MgLaRhSi₂ in I4̄m2, No. 119 / r²SCAN / electronic DOS in a window of about ±0.4 eV centered on the Fermi energy: 0.455 states/eV per atom
cubic Pt₃Al, Mn substituting for Pt, 1 out of 24 / AM05 / electronic DOS in a window of about ±0.4 eV centered on the Fermi energy: 0.551 states/eV per atom / spin polarization near the Fermi level: 9.96 % / net spin magnetic moment per cell: 4.101 μ_B / highest spin magnetic moment among all atomic sites: 3.629 μ_B
Hf3GaC in Cmcm, neutral C vacancy, 30-atom cell / HSE / electronic DOS in a window of about ±0.4 eV centered on the Fermi energy: 0.426 states/eV per atom
Mg₅AgIn₄ in P4/mmm, No. 123, neutral In vacancy (site 2 of 2), periodic cell with 40 atoms / N12 / electronic DOS in a window of about ±0.4 eV centered on the Fermi energy: 0.371 states/eV per atom